Simulation summary

Within PBEsol at r²SCAN's lattice, Al on Si's site next to a vacancy of N in β-Si3N4 [P63/m] (charge -1, Cs symmetry) is found to have a ⟨d(Al–N)⟩ over 3 N neighbors of the defect Al of 1.882 Å.
An H atom (neighbours Ga at 1.67 Å (which has 2 O), Zn at 1.84 Å (3 O); nearest O at 2.73 and 2.77 Å) at an O vacancy holding two H (charge 0; as two H on metals; the missing O was bonded to 1 In, 1 Ga and 2 Zn; nearest metals Ga at 1.6 Å, Zn at 1.9 Å, In at 2.5 Å, Zn at 2.7 Å and Zn at 3.4 Å) in amorphous InGaZnO_x (In/Ga/Zn molar ratio 4/2/3) was studied in HSE06 on r²SCAN geometries (remark: such values missed their lab check, which had only other elements; a learned potential made the glass), where its ²H quadrupole coupling C_Q (eQV_zz/h) equals 0.050 MHz and its asymmetry η_Q of the quadrupole coupling tensor equals 0.56.
A Zn atom (bonded to 4 O; 3.27 Å from the defect) at an O vacancy (charge 0; the missing O was bonded to 2 Ga and 1 Zn; nearest metals Ga at 1.5 Å, Ga at 1.6 Å, Zn at 3.3 Å, Ga at 3.3 Å and Ga at 3.5 Å) in amorphous gallium zinc oxide with an atomic Ga:Zn ratio of 2:1 was studied in r2SCAN meta-GGA (remark: such values missed their lab check; a learned potential made the glass), where its ⁶⁷Zn quadrupolar coupling constant C_Q equals 19.0 MHz and its asymmetry η_Q of the quadrupole coupling tensor equals 0.48.
V_P + H near the Al2O3/InP(001) interface with In termination (2.0 Å into the InP from interface 1, the upper cation-terminated (001) face of InP against Al2O3) was studied in r2SCAN meta-GGA (remark: one site in one model; includes a wider rearrangement of the stack; its depth differs with its charge; not checked against measurements), where its binding energy with respect to atomic H (positive = exothermic binding), q = -1 → -1 equals 2.40 eV.
a polar orthorhombic Hf0.5Zr0.5O2(111) thin film (space group Pca2_1) with platinum (111) top and bottom electrodes shorted together (6 cation planes thick, ordered alloy, fcc Pt strained to fit the film, abrupt single-domain model, polarization counted from cubic fluorite, with 1/2 H added for each outermost cation at its top interface, polarized toward the top interface) was studied in LDA on r²SCAN+rVV10 geometries (remark: the same calculation in HSE06 missed its lab check; an electrode reconstructed), where its Schottky barrier for electrons Φ_Bn (P away from the contact) equals 2.04 eV, its n-type SBH (polarization into the interface) equals 1.83 eV, its p-type Schottky barrier with polarisation pointing away from the interface equals 1.93 eV and its hole injection barrier at the electrode to which the polarization points equals 2.14 eV.
Within PBE0-D3(BJ)/SMD//B3LYP-D4, the aqueous cleavage of the Si-O bond of Si(OH)F2-OSiH3 (a cluster model of SiO2) by acid hydrolysis with H3O⁺ (6 further explicit waters, etchant at 1 mol/L, associative path) (remark: this method missed its lab check; probably too high, as the hydronium must stay beside the bond) is found to have a Gibbs energy of activation at 25 °C taken as the largest increase from the reactants or any preceding minimum of 57.9 kJ/mol and a common logarithm of the transition-state theory (TST) rate per bond per second in 1 molar etchant at 25 °C of 2.6.
A hydroxyl's O at interstitial H (charge +1) in low-density amorphous InGaZnO4 (5.24 g/cm³) was studied in r2SCAN meta-GGA (remark: such values missed their lab check; a learned potential made the glass; some sites aren't minima in HSE06; some sites include a lasting rearrangement of the glass), where its mean absolute nuclear quadrupole coupling constant C_Q of oxygen-17 across 36 sites equals 6.32 MHz, its unsigned ¹⁷O QCC (C_Q), min. over 36 sites equals 4.84 MHz, its 36-site maximum of the magnitude of C_Q = eQV_zz/h for O-17 equals 7.56 MHz and its 1σ variation over 36 sites in the unsigned ¹⁷O NMR quadrupolar coupling C_Q equals 0.72 MHz.
Within PBEsol (partly with r²SCAN force constants) + T-matrix and Boltzmann transport, Pb on Mg's site in MgO [Fm-3m] (charge +2, no free-carrier scattering) (remark: the same calculation in r2SCAN missed its lab check on dopants that give free carriers; the defect's scattering is probably a little low) is found to have a 300 K lattice thermal conductivity at a defect density of 1E17 cm-3 of 54.2 W/m·K, a phonon thermal conductivity at 300 K and a defect density of 1 × 10¹⁸ cm⁻³ of 53.7 W/m·K, a κ_lat(300 K) at a defect concentration of 1×10¹⁹ cm⁻³ of 49.9 W/m·K, a lattice contribution to the thermal conductivity at 300 K with 1 × 10²⁰ defects per cm³ of 34.2 W/m·K and a κ_L at 300 K with 1 × 10²¹ defects/cm³ of 12.0 W/m·K.
An In atom (neighbours O at 2.05, 2.13, 2.15, 2.17 and 2.38 Å; nearest metal Zn at 2.79 Å; 3.98 Å from the defect) at interstitial H (charge +1; as a hydroxyl; nearest metals Zn at 2.4 Å, Zn at 2.5 Å, Zn at 2.5 Å, In at 2.6 Å and In at 2.7 Å) in amorphous InGaZnO_x (In/Ga/Zn molar ratio 5/1/3) was studied in r2SCAN meta-GGA (remark: not checked against measurements; a learned potential made the glass; the structure isn't a minimum in HSE06; includes a lasting rearrangement of the glass; without the cell's charged background, about 0.2 eV higher per unit of positive charge; with the core hole its sign may differ), where its initial-state contribution to the In 1s binding energy shift from the average over In atoms in the defect-free film equals 0.31 eV and its In 1s binding energy shift in the initial-state approximation, relative to the same atom without the defect equals 0.25 eV.
Within PBE0-D3(BJ)/SMD//B3LYP-D4, Ta–O bond cleavage in TaO(OH)2-OTaO(OH)2 (a cluster model of Ta2O5) by H3PO4 in aqueous solution (4 further explicit waters, etchant at 1 mol/L, a path on which the metal first binds the new group) (remark: this method missed its lab check; includes the metal's uptake of water; the metal may hold too few waters; forms with a further bridge, which can be much lower, were left out) is found to have a Gibbs free energy of the reactant complex relative to the separated reactants at 25 °C of -92.1 kJ/mol, a G_rel of the 1st TS (forming Ta–O bond, 25 °C, zero at separated reactants) of -56.1 kJ/mol, a Gibbs energy change at 25 °C from the separated reactants to the first intermediate (bond uncleaved, metal bearing a new group other than water) of -104.6 kJ/mol, a ΔG_TS2 relative to the free reactants (Ta-O bond forming, T = 25 °C) of -73.7 kJ/mol, a Gibbs free energy of the second intermediate (bond intact, new non-water ligand on the metal) relative to the separated reactants at 25 °C of -92.1 kJ/mol and a G_rel of the 3rd TS (H transfer, T = 25 °C, zero at separated reactants) of -65.9 kJ/mol.
an antiparallel bilayer of MgBr2 on SnSe2 in AbC BaC stacking (sites lettered from the bottom, anions in capitals, strained to a common lattice) was studied in rev-vdW-DF2 (remark: not checked against measurements), where its valence-band maximum (VBM) vs. vacuum above the slab equals -6.021 eV and its conduction band minimum relative to the top vacuum level equals -5.340 eV.
an O vacancy with added H near the interface of amorphous HfO2 on amorphous InGaZnO4 (1.9 Å into the amorphous HfO2 from interface 1) was studied in HSE06 hybrid DFT (remark: one site in one model; includes a wider rearrangement of the stack; a lower structure may be missing; the passivant doesn't stay bonded at the defect; not checked against measurements), where its energy released on binding a free H atom, with the Fermi level at the valence-band maximum of amorphous InGaZnO4 equals 5.96 eV, its binding energy with respect to atomic H (positive = exothermic binding) at E_F = E_V + E_g/2 of amorphous InGaZnO4 equals 4.65 eV and its binding energy of H relative to a free H atom (positive if bound), Fermi level at the CBM of amorphous InGaZnO4 equals 3.34 eV.
C_Ga near the Al2O3/cation-terminated In0.5Ga0.5As(001) interface (2.9 Å into the In0.5Ga0.5As from interface 1, the upper cation-terminated (001) face of In0.5Ga0.5As against Al2O3) was studied in r2SCAN meta-GGA (remark: one site in one model; one charge is only metastable; includes a wider rearrangement of the stack; the defect moves or rebonds away from this site; the same calculation in HSE06 missed its lab check), where its trap energy E_T − E_V for the +2/+1 transition, with respect to the In0.5Ga0.5As valence band equals -0.33 eV, its trap energy E_T − E_V for the +1/0 transition, with respect to the In0.5Ga0.5As valence band equals 0.54 eV, its trap energy E_T − E_V for the +1/-1 transition, with respect to the In0.5Ga0.5As valence band equals 0.61 eV and its trap energy E_T − E_V for the 0/-1 transition, with respect to the In0.5Ga0.5As valence band equals 0.69 eV.
Within r²SCAN+rVV10, missing O atom near the interface of amorphous HfO2 with amorphous SiO2, atomistic model 2 (2.6 Å into the amorphous HfO2 from interface 1, total charge 0, reaction: the O vacancy + H2 → 2 H on its cations) (remark: one path at one site in one model; the products have a lower arrangement; not checked against measurements) is found to have an E_FS relative to neutral site + H2(g) of -1.30 eV.
Within rev-vdW-DF2, AlH2I adsorbate on NiAl(100), Al-terminated is found to have a ΔE_ZPE upon adsorption of 0.05 eV, a net Bader charge of the adsorbate of -1.48 e, a ΔΦ_ads at an area of 1.0 nm² per adsorbate of 0.03 eV and a highest adsorbate normal-mode frequency (harmonic approximation) of 1420 1/cm.
Within rev-vdW-DF2, SiCl3 on Si-terminated TaSi2(10-12) with 7.9 preadsorbed Si atoms per nm² (1.53 nm² cell) is found to have a shortest Si(adsorbate)–Si(surface) bond length of 2.35 Å and a longest Cl–Si bond in the adsorbed species of 2.07 Å.
Rh_Ga in zinc-blende GaAs [F-43m] (net spin 2 μB at charge 0 and 3 μB at charge -1) was studied in HSE06 hybrid DFT (remark: the spin is unsure), where its ΔQ in the one-dimensional configuration coordinate diagram (0/-1) equals 2.50 amu^½ Å and its largest single-atom relaxation between charge states 0 and -1 equals 0.11 Å.
HN(CH3)2 adsorbed on Al/Ru-terminated RuAl(110) was studied in rev-vdW-DF2, where its shortest interfacial N–Ru bond, adsorbate N to surface Ru equals 2.27 Å and its d_C–N of the adsorbed species equals 1.48 Å.
a substrate-free ZrO2 film with a thickness of 6 cation layers, cut parallel to the (001) plane of the polar Pca21 crystal (polar axis c, 1×2 cell, with 2 × (OH⁻ added on the positive face and H⁺ added on the negative face), doped with 2 In for Zr and 1 O vacancy per 53 Å² cell, dopants in the outermost cation layer at the polarization's negative face) was studied in r²SCAN+rVV10 (remark: not checked against measurements; sensitive to the arrangement of H; the k-mesh can miss a band edge), where its IP of the P+ surface equals 6.51 eV, its IE of the P⁻ face equals 5.69 eV, its EA of the positively polarized surface equals 3.40 eV, its electron affinity of the negative polar surface equals 2.58 eV and its theoretical energy band gap (counting any surface states) equals 3.1 eV.
Ag_i in wurtzite GaN [P63mc] (charge +2, spin 1/2, about Cs symmetry, nucleus: N with 4 Ga at 1.94 to 1.95 Å, 2.76 Å from the atom with the most spin) was studied in PBEsol on HSE06 geometries, where its ¹⁴N Fermi contact hyperfine constant equals 5.81 MHz, its ¹⁴N anisotropic hyperfine constant b (A∥ = a + 2b) equals 3.50 MHz, its ¹⁴N nuclear quadrupole coupling constant equals 0.26 MHz and its integrated spin magnetization in the atom's Voronoi volume equals 0.068 electrons.
An O atom (bonded to 2 Si at 1.59 to 1.66 Å with an angle of 166°; 2.2 Å from the defect's centre; 4.0 Å into the amorphous SiO2 from the electrode's outer plane) at an O vacancy (2.0 Å into the amorphous SiO2 from the electrode's outer plane) in a stack of HfO2/SiO2 (both amorphous) between (001)-oriented TiN electrodes with O added at an areal density of 1.7 nm⁻² was studied in LAK ΔSCF on r²SCAN geometries (remark: atoms' shifts narrowly missed their lab check; one small model of the interface; the stack has a lower, rebuilt form; the oxide's binding energies are probably too high), where its Fermi-level-referenced O 1s binding energy (calibrated with one measured line) equals 531.73 eV.
Si2H6* scission to SiH3SiH2* + H* on Si-terminated PtSi (011) (axis convention b < a < c) precovered by 5.1 F nm⁻² (1.58 nm² cell) was studied in harmonic transition-state theory on rev-vdW-DF2 (remark: this method missed its lab check on clean surfaces' barriers; it may split as it lands), where its log10(k_f/s⁻¹) at 200 °C equals 8.7, its log10(k_f/s⁻¹) at 300 °C equals 9.4 and its log10(k_f/s⁻¹) at 400 °C equals 9.8.
An O atom (bonded to 1 In and 3 Zn; 3.33 Å from the defect) at interstitial H (charge -1; as H on metal; nearest metals Zn at 1.7 Å, Zn at 1.7 Å, Zn at 2.9 Å, Zn at 3.1 Å and Zn at 3.2 Å) in amorphous indium zinc oxide with an atomic In:Zn ratio of 1:5 was studied in HSE06 on r²SCAN geometries (remark: such values missed their lab check; a learned potential made the glass; usually not the lowest form at this charge), where its NQCC C_Q for ¹⁷O equals 4.70 MHz.
A Hf atom (bonded to 7 O at 2.06 to 2.27 Å; 3.0 Å from the defect's centre; 2.9 Å into the amorphous HfO2 from the interface) at interstitial H (charge +1; 5.4 Å into the amorphous HfO2 from the interface) in a stack of monolayer MoS2 capped with amorphous HfO2 was studied in r²SCAN ΔSCF on HSE06+D3(BJ) geometries (remark: atoms' shifts narrowly missed their lab check; one small model of the interface; the frozen core made Hf's shifts 21% too large in test molecules), where its XPS binding-energy shift of Hf 4f from the same atom's defect-free value equals 0.43 eV.